Computed values

| Formula | Space group | System | Method | avg. NN distance rNN [Å] | Film thickness (nucleus to nucleus) [Å] | Shortest interatomic distance [Å] |
|---|---|---|---|---|---|---|
| rhombohedral Nb6Cu7 | R-3m, No. 166 | (10-11)-oriented surface, 12.6 Å film | r2SCAN | 2.534 | 11.91 | 2.422 |
| IrCo4Ag3 | P3m1 | (11-20) surface, 4.0 Å film | r2SCAN | 2.481 | 2.985 | 2.229 |